Simulation summary

NaAt in Fm-3m by r2SCAN+rVV10 => average Na Bader charge 0.86 e, average At Bader charge -0.86 e
Tm3Pt4 in R-3 by r2SCAN => average Tm Bader charge 1.73 e, average Pt Bader charge -1.29 e
MgTe in #129 by r2SCAN+rVV10 => average Mg Bader charge 1.61 e, average Te Bader charge -1.61 e
PtBaCl6 in #15 by r2SCAN+rVV10 => average Ba Bader charge 1.63 e, average Pt Bader charge 1.06 e, average Cl Bader charge -0.45 e
Ni9Hf2Ge in #123 by r2SCAN => average Hf Bader charge 1.60 e, average Ni Bader charge -0.38 e, average Ge Bader charge 0.18 e
Sc5P3 in #193 by r2SCAN => average Sc Bader charge 1.35 e, average P Bader charge -2.15 e
C14H8S2 in P21/c by r2SCAN+rVV10 => average C Bader charge -0.07 e, average H Bader charge 0.06 e, average S Bader charge 0.27 e
Cu6La2Ba4O13 in #69 by r2SCAN+U => average Ba Bader charge 1.56 e, average La Bader charge 2.12 e, average Cu Bader charge 1.01 e, average O Bader charge -1.27 e
InSe in #140 by r2SCAN+rVV10 => average In Bader charge 0.87 e, average Se Bader charge -0.87 e
InSCl in #14 by r2SCAN+rVV10 => average In Bader charge 1.50 e, average S Bader charge -0.84 e, average Cl Bader charge -0.65 e
AuSb2As2 in C2/m by r2SCAN+rVV10 => average Au Bader charge -0.29 e, average Sb Bader charge 0.30 e, average As Bader charge -0.15 e
double perovskite HfMgLa2O6 by r2SCAN => average La Bader charge 2.13 e, average Mg Bader charge 1.76 e, average Hf Bader charge 2.63 e, average O Bader charge -1.44 e
Nb2OTe4Cl10 in #2 by r2SCAN+rVV10 => average Nb Bader charge 2.55 e, average O Bader charge -1.05 e, average Te Bader charge 0.40 e, average Cl Bader charge -0.57 e
ordered Ta0.5Nb0.5VNi in #38 by r2SCAN => average Ta Bader charge 0.59 e, average Nb Bader charge 0.67 e, average V Bader charge 0.31 e, average Ni Bader charge -0.94 e
PbTl2Po2 in #166 by r2SCAN+rVV10 => average Tl Bader charge 0.29 e, average Pb Bader charge 0.63 e, average Po Bader charge -0.60 e
AgMg14Sc in #123 by r2SCAN => average Sc Bader charge 0.81 e, average Mg Bader charge 0.13 e, average Ag Bader charge -2.66 e
IrPtZn6 in Pmm2 by r2SCAN => average Ir Bader charge -1.15 e, average Pt Bader charge -1.11 e, average Zn Bader charge 0.38 e
Mn3BiO8 in #212 by r2SCAN+U => average Bi Bader charge 2.18 e, average Mn Bader charge 1.98 e, average O Bader charge -1.02 e
Y2NiZnC in P4/mmm by r2SCAN => average Y Bader charge 1.63 e, average Ni Bader charge -0.31 e, average Zn Bader charge -1.32 e, average C Bader charge -1.63 e
W3MoTe2Se6 in P-6m2 by r2SCAN+rVV10 => average W Bader charge 1.01 e, average Mo Bader charge 1.08 e, average Te Bader charge -0.32 e, average Se Bader charge -0.58 e
V2ZnO4 in #8 by r2SCAN+U => average Zn Bader charge 1.34 e, average V Bader charge 1.94 e, average O Bader charge -1.30 e
MnKCl3 in #127 by r2SCAN+U => average K Bader charge 0.89 e, average Mn Bader charge 1.47 e, average Cl Bader charge -0.79 e
NiCo8Y3 in #166 by r2SCAN => average Y Bader charge 1.56 e, average Co Bader charge -0.48 e, average Ni Bader charge -0.84 e
YbBe2Si2 in P4/nmm by r2SCAN => average Yb Bader charge 1.38 e, average Be Bader charge 1.41 e, average Si Bader charge -2.10 e